Calculated properties

Within hybrid DFT (HSE06), near-interfacial O_i defect in an a-Al2O3/a-InGa3Zn2O8 stack (6.4 Å into the amorphous InGa3Zn2O8 from interface 2, bonded to 1 O at charge +2, bonded to 1 Ga + 2 In + 1 Zn at charge -2) (remark: one site in one model; shallow levels aren't counted; the defect moves or rebonds away from this site) is found to have a stable charge state q at EF = EV (amorphous InGa3Zn2O8) of 2 e and a thermodynamically stable charge state for EF at the a-InGa3Zn2O8 CBM of -2 e.